RhMgSb (F-43m) | DFT (PBEsol) | DOS within ~0.2 eV of EF: 0.576 states/eV per atom | average Fermi velocity: 7.301 10⁵ m/s | isotropic shear modulus μ (Hill approximation): 37.29 GPa | Hill Young's modulus EH: 100.2 GPa | elastic constant C11: 154.8 GPa | elastic constant C12: 82.91 GPa
RbAuBr4 (P21/c), (001) surface, 4.4 Å film | sX-LDA | theoretical band-gap energy: 2.01 eV
Cr3MnGa2 (P4mm), Sn substituting for Ga (next to 6 Cr, 4 Ga and 4 Mn), 1 in 8 | DFT (LDA) (remark: doubtful: it includes the strain energy of another functional's geometry) | substitutional energy: 1.21 eV
SnGa2CaO6 (R-3) | hybrid DFT (HSE06) | effective mass of electrons: 0.36 mₑ
Sn2Ag2La (P4/nmm) | BEEF-vdW | formation enthalpy: -0.37 eV per atom
CdHg4SSe4 (Imm2), (010) surface, 8.6 Å film | DFT (PBEsol) | ionization potential: 5.39 eV
HfZrTa2Nb2 (Cm) | DFT (r2SCAN) | unit-cell parameter a: 8.214 angstrom | unit-cell parameter b: 4.742 angstrom | c lattice constant: 2.987 angstrom | theoretical density: 11.66 g cm⁻³ | average nearest-neighbour interatomic distance: 2.864 angstrom | average distance between Hf and its 14 nearest neighbours: 3.105 angstrom
Al3NiCoRu (P4mm), Pb replacing Al (next to 6 Al, 4 Co and 4 Ni), site fraction 1/12 | hybrid DFT (HSE06) | DOS within ~0.4 eV of EF: 0.270 states/eV per atom | electron spin polarization in an energy window around EF: 3.32 % | total spin moment per cell: 3.799 μB | largest on-site spin moment: 1.319 μB
SrBa7Ge4As8 (P1) | DFT (r2SCAN) | effective mass of electrons: 0.53 mₑ
MnAs2F12 (P-1) | r2SCAN+rVV10 | effective mass of electrons: 0.79 mₑ
Hf4Ta4TeSe3 (I4mm) | HSE06+D3(BJ) | DOS within ~0.4 eV of EF: 0.428 states/eV per atom | enthalpy of mixing ΔH_mix from the P4/nmm end members HfTaSe and HfTaTe: 8.018 meV/atom
SnGe13 (Imm2), neutral Sn on the Ge site (site 6 of 7), 28 atoms per supercell | BEEF-vdW | DOS within ~0.4 eV of EF: 0.041 states/eV per atom
Al2PtCo5 (Amm2) | DFT (PBEsol) | DOS within ~0.4 eV of EF: 1.204 states/eV per atom | electron spin polarization in an energy window around EF: -64.70 % | largest on-site spin moment: 1.374 μB
Ti2N2O (Cmc21) | DFT (LDA) (remark: doubtful: it includes the strain energy of another functional's geometry) | formation enthalpy: -2.10 eV per atom
SnMg7 (I4/mmm), (100) face, 8.9 Å thick film | BEEF-vdW (remark: doubtful: it includes the strain energy of another functional's geometry) | surface energy σ: 0.74 J m⁻²
Sn3Rh9Y3Si2 (P-62m), neutral missing Si atom, 34 atoms per supercell, pure elements as reference | r2SCAN+D3(BJ) | defect formation enthalpy ΔHf: 3.33 eV